Calculated properties

Formula	Theory	Remark	Result
Fe3Lu on amorphous SiO2	r2SCAN with HSE06 band edges	a learned potential made the glass; doubtful	Schottky barrier Φp 5.734 eV
TaAs (101)/BaPd (010) junction	r2SCAN+rVV10	-	work of separation 1.57 J/m2; smallest cross-interface atomic separation 2.53 Å; contact potential difference (CPD) 3.33 eV
ZrSe3 (001)/ScNiBi (110) junction	r2SCAN+rVV10	-	work of separation 1.06 J/m2; smallest cross-interface atomic separation 2.36 Å; interfacial dipole energy 0.76 eV
Nb2O5 (110) (B-type pentoxide structure)/CuPd (110) interface	r2SCAN+rVV10	-	vertical distance across the interface 2.00 Å
I41/amd TiO2(112) on Pm-3m SrTiO3(100)	r2SCAN+rVV10	-	work of separation 1.53 J/m2; min. cross-interface atomic distance 1.84 Å; dipole at the interface 1.28 eV
FePt3/AlGaN2 (0001)	r2SCAN with HSE06 band edges	this method failed its lab check	Schottky barrier Φn 2.55 eV; Schottky barrier Φp 1.63 eV
Fe4N (100)/Y2MoO6 (100) junction	r2SCAN+rVV10	-	smallest cross-interface atomic separation 1.83 Å; interfacial dipole energy 0.02 eV
CuInS2 (101) with an AgGaS2 (101) overlayer	r2SCAN+rVV10 with HSE06 band edges	not checked against measurements	valence band offset of the film with respect to the substrate -0.54 eV; conduction band offset of the film with respect to the substrate 0.54 eV
ScCu on 4H-SiC(0001)	r²SCAN	-	interfacial energy 0.93 J/m2
amorphous ZrO2 with a Ti3Rh overlayer	r²SCAN	a learned potential made the glass; this method failed a lab check: effective work function on HfO₂	gate electrode EWF 3.761 eV
Ru (10-11)/monolayer PdSe2	r2SCAN+rVV10 with HSE06 band edges	the sheet didn't stay whole; this method failed a lab check: a barrier's change between two contacts, against spectra	Schottky barrier Φn 1.35 eV; Schottky barrier Φp 0.895 eV
Sc3InN (100)/Ag2SeO4 (001)	r2SCAN+rVV10 with HSE06 band edges	this method failed a lab check: a barrier's change between two metals on one substrate	Schottky barrier Φn 0.51 eV; Schottky barrier Φp 1.53 eV
Im-3m Mo(110) on F-43m CdSe(110)	r2SCAN+rVV10	-	smallest cross-interface atomic separation 2.62 Å; interfacial dipole energy 0.44 eV
GdTaO4 (001) with a Si3Ge (112) [diamond structure (110)] overlayer	r2SCAN+rVV10 with HSE06 band edges	4f levels left out	valence band offset of the film with respect to the substrate 4.07 eV; conduction band offset of the film with respect to the substrate -0.71 eV
HfSiO4 (101) (zircon structure)/Rh (001) interface	r2SCAN+rVV10	-	vertical distance across the interface 2.05 Å
Ni2Ge (001)/Ca4P2O (110) junction	r2SCAN+rVV10	this method failed a lab check: work of separation	work of separation 1.75 J/m2
amorphous Al0.5Sn0.5O1.5N0.17/4H-SiC	r2SCAN with hybrid band edges	a learned potential made the glass; this method failed a lab check: barrier for electrons	conduction band offset (CBO, barrier for electrons) -1.10 eV
WSi2 (110)/monolayer SnSe2	r2SCAN+rVV10 with HSE06 band edges	the sheet didn't stay whole; this method failed a lab check: a barrier's change between two contacts, against spectra	Schottky barrier Φn -0.152 eV; Schottky barrier Φp 1.587 eV
LaS (100)/TeO2 (101) junction	r2SCAN+rVV10	this method failed a lab check: work of separation	work of separation 2.70 J/m2
Ir(001) on Mo2C(111) (ζ-Fe2N structure)	r2SCAN+rVV10	-	vertical distance across the interface 1.59 Å
NiB/AlN (000-1)	r²SCAN	-	interfacial energy 1.93 J/m2
Cu (100)/ScAlN2 (010) [wurtzite (10-10)] junction	r2SCAN+rVV10	this method failed a lab check: work of separation	work of separation 2.11 J/m2
RuO2 (100)/La3TaO7 (001) junction	r2SCAN+rVV10	this method failed a lab check: work of separation	work of separation 1.38 J/m2
MgO (100)/tetragonal MoO2 (001) junction	r2SCAN+rVV10	this method missed its lab check	out-of-plane static dielectric constant of the film material (bulk value) 9.38; bulk high-frequency dielectric constant of the film material along the film normal 3.01
TiW (111) [bcc (111)]/MgSiAs2 (100) junction	r2SCAN+rVV10	-	smallest cross-interface atomic separation 2.41 Å; interfacial dipole energy -1.20 eV
CuInSe2 (101)/ZnSnAs2 (101) junction, coincidence cell 2	r2SCAN+rVV10	-	work of separation 0.73 J/m2; min. cross-interface atomic distance 2.47 Å; dipole at the interface 0.20 eV
InGaSb2 (112) [zincblende (110)] with a CaMg2N2 (0001) overlayer	r2SCAN+rVV10 with HSE06 band edges	-	valence band offset of the film with respect to the substrate -0.47 eV; conduction band offset of the film with respect to the substrate 2.73 eV
Ti5Si3 (10-10)/c-BN (110) junction	r2SCAN+rVV10	this method failed a lab check: work of separation	work of separation 3.08 J/m2
Cr2AlC (0001)/Ba2ZnSb2 (010) junction	r2SCAN+rVV10	this method failed a lab check: work of separation	work of separation 1.80 J/m2
Cm B4C(010) on P4/nmm BaHCl(001)	r2SCAN+rVV10 with HSE06 band edges	-	valence band offset of the film with respect to the substrate 0.54 eV; conduction band offset of the film with respect to the substrate -0.11 eV
C2/c Cu6Sn5(001) on Fd-3m HfMo2(110)	r2SCAN+rVV10	-	work of separation 3.60 J/m2; smallest cross-interface atomic separation 2.56 Å; contact potential difference (CPD) 0.38 eV
Pt (111)/AlN (11-20) junction	r2SCAN+rVV10	this method failed a lab check: work of separation	work of separation 2.93 J/m2